Computed values

monoclinic O8Si3Zr [C2/m] was studied in DFT-r2SCAN, where its formation energy from the elements equals -2.97 eV/atom.